Compound; Case; Functional; Remark; log10 of net reaction events per site per second at 150 °C, disregarding competing reactions; log10 of net reaction events per site per second at 250 °C, disregarding competing reactions; log10 of net reaction events per site per second at 350 °C, disregarding competing reactions; log10 of net reaction events per site per second at 450 °C, disregarding competing reactions
alpha-cristobalite SiO2(101) with a surface Cl concentration of 4.9 atoms nm⁻²; "reaction BuSH → SBu* + H* (by S-H scission, opening one of the surface's Si-O bonds; BuSH = butanethiol), lateral cell area 1.63 nm², under 10 Pa of gas"; transition-state theory on ωB97M-V//r2SCAN+rVV10; "r2SCAN+rVV10 missed its lab check on sticking probabilities; a lower path may exist; the product can fall back, so it assumes a further step that takes 1 s; with estimated vibrations"; -26.1; -23.8; -22.3; -21.2